First-principles data

Calculations on Al on Sn's site in free-standing monolayer SnO with HSE06 (remark: not checked against measurements) yield an E_f^0 (fcc Al and α-Sn references) of -1.49 eV.

Calculations on S on Se's site in free-standing monolayer GeSe (puckered) with HSE06 (remark: a lower bound, as the guest's own compounds aren't counted; not checked against measurements) yield an uncharged-defect formation energy (Ge-rich, μ_S from bulk α-S) of -0.42 eV and an uncharged-defect formation energy (Se-rich, μ_S from bulk α-S) of -0.06 eV.

With r2SCAN+rVV10, we obtain for Zn-for-S substitution in a freestanding 2H-phase MoS2 monolayer (remark: a lower bound, as the guest's own compounds aren't counted; not checked against measurements) a neutral defect formation energy under Mo-rich conditions, with μ_Zn referenced to hcp Zn of 2.18 eV and a neutral defect formation energy under S-rich conditions, with μ_Zn referenced to hcp Zn of 3.57 eV.

Calculations on Zr on Mo's site beside an adatom of H in free-standing monolayer 2H-MoTe2 with rev-vdW-DF2 (remark: the same atoms are lower as another defect; not checked against measurements) yield a formation energy when neutral (from hcp Zr, H2 gas and bcc Mo) of -0.46 eV.

Calculations on Ta on S's site in free-standing monolayer 2H-WS2 with rev-vdW-DF2 (remark: a lower bound, as the guest's own compounds aren't counted; not checked against measurements) yield a formation energy of the neutral defect, W-rich, relative to body-centred cubic Ta of 4.09 eV and a formation energy of the neutral defect, S-rich, relative to body-centred cubic Ta of 5.33 eV.

Calculations on Al_ad on free-standing ML β-Sb with HSE06 (remark: depends on the cell's size; not checked against measurements) yield an E^f[D^0] with fcc Al as the Al reservoir of 1.20 eV.

With r2SCAN+rVV10, we obtain for Zn on In's site beside a vacancy of Se in free-standing monolayer InSe (remark: a lower bound, as the guest's own compounds aren't counted; not checked against measurements) a neutral defect formation energy under In-rich conditions, with μ_Zn referenced to hcp Zn of 1.75 eV and a neutral defect formation energy under Se-rich conditions, with μ_Zn referenced to hcp Zn of 1.75 eV.

Calculations on Nb-for-Se substitution in a freestanding 2H-phase MoSe2 monolayer with rev-vdW-DF2 (remark: a lower bound, as the guest's own compounds aren't counted; not checked against measurements) yield a formation energy of the neutral defect, Mo-rich, relative to body-centred cubic Nb of 3.13 eV and a formation energy of the neutral defect, Se-rich, relative to body-centred cubic Nb of 4.05 eV.

Calculations on Mo on W's site in free-standing monolayer WSe2 (2H) under 4% biaxial tension with HSE06 (remark: a lower bound, as the guest's own compounds aren't counted; not checked against measurements) yield a formation energy of the neutral defect, W-rich, relative to body-centred cubic Mo of -0.39 eV and a formation energy of the neutral defect, Se-rich, relative to body-centred cubic Mo of -2.19 eV.

With r2SCAN+rVV10, we obtain for a vacancy of Sn beside an adatom of H in free-standing monolayer 1T-SnS2 (remark: not checked against measurements) a neutral formation energy with elemental references H2 gas and α-tin of 3.88 eV.

With r2SCAN+rVV10, we obtain for Rh substituting for Pt next to a Se vacancy in free-standing monolayer 1T-PtSe2 (remark: depends on the cell's size; not checked against measurements) a formation energy when neutral (from fcc Rh, fcc Pt and solid Se) of 2.16 eV.

Calculations on vanadium on Ti's site in free-standing monolayer TiS3 with HSE06 (remark: a hybrid suits the metal reservoir poorly; a lower bound, as the guest's own compounds aren't counted; not checked against measurements) yield a formation energy of the neutral defect, Ti-rich, relative to body-centred cubic V of 1.15 eV and a formation energy of the neutral defect, S-rich, relative to body-centred cubic V of -3.34 eV.

With HSE06, we obtain for single In adatom on a freestanding 1T-ZrSe2 monolayer (remark: depends on the cell's size; not checked against measurements) an E^f[X^0] with μ_In fixed at bulk elemental In of 0.21 eV.

With rev-vdW-DF2, we obtain for Ta substituting for Hf next to a S vacancy in free-standing monolayer 1T-HfS2 (remark: depends on the cell's size; a carrier spreads over the cell; not checked against measurements) a formation energy when neutral (from bcc Ta, hcp Hf and α-S) of 5.31 eV.

With rev-vdW-DF2, we obtain for Ru_B defect in a freestanding h-BN monolayer (remark: depends on the cell's size; a lower bound, as the guest's own compounds aren't counted; not checked against measurements) a neutral defect formation energy under B-rich conditions, with μ_Ru referenced to hcp Ru of 7.81 eV and a neutral defect formation energy under N-rich conditions, with μ_Ru referenced to hcp Ru of 5.26 eV.

With r2SCAN+rVV10, we obtain for single Pd adatom on a freestanding 1T-SnSe2 monolayer (remark: the adatom has sunk in, nearly as a split interstitial; not checked against measurements) an E^f[D^0] with fcc Pd as the Pd reservoir of 0.49 eV.

With HSE06, we obtain for fluorine adatom on a free-standing trigonal-prismatic (2H) WTe2 monolayer (remark: not checked against measurements) a defect formation energy in the neutral charge state, with the chemical potential set by F2 gas of -1.07 eV.